Computed values

r2SCAN predicts that AgAl6Sn (#123) (in the unit cell of AgGa6Sn) has a theoretical electronic band gap of 0.0 eV.
MACE-MPA-0 (machine-learned potential) predicts that Lu3IrO6 (#148) has a mean atomic volume of 13 Å³ per atom.
r2SCAN predicts that NbNi3 (#166) (remark: doubtful: the average over energy may be far from the value at the Fermi level itself, and can even change the other way) has an electronic DOS in a window of about ±0.4 eV centered on the Fermi energy of 0.762 states/eV per atom.
rVV10 predicts that C2H4As4 (Cc) (remark: without LO-TO splitting) has a highest Γ-point phonon frequency of 2975 cm-1.
r2SCAN-L gives PbOsF6 (R-3) (remark: doubtful: it includes the strain energy of another functional's geometry) a heat of formation of -2.0 eV atom⁻¹.
PBEsol+D3 gives In3Ga5Se5S3 (#156) (at 2 GPa) a theoretical minimum vertical band gap of 0.792 eV.
MACE-MPA-0 (machine-learned potential) gives TaPt3 (#139) a lowest q = 0 optical phonon frequency ν_opt (minus sign if imaginary) of 77.47 cm-1.
WC predicts that Na2LiSbS4 (#82) (in the unit cell of Na2LiSbSe4) has a directionally averaged hole effective mass (harmonic mean) of 1.398 mₑ.
PET-OMat-S (machine-learned potential) predicts that SrPtNi4 (#187) has a heat of formation of -0.1 eV atom⁻¹.
r2SCAN gives Ir2AgZn5 (#139) (+1% uniaxial deformation along [100], cell otherwise fixed) a mean nearest-neighbour distance of 2.695 Å, a shortest Ir–neighbor distance in the first coordination shell of 2.695 Å and a maximum first-shell bond length around iridium of 2.783 Å.
SCAN0 gives NaCu2SbS4 (#121) (in the unit cell of AgCu2SbS4) a theoretical electronic band gap of 2.1 eV.
r2SCAN gives LaCo2SiN (#63) (in the unit cell of LaMn2SiN) a mean nearest-neighbour distance of 2.195 Å and an avg. 1NN shell distance (Co site) of 1.928 Å.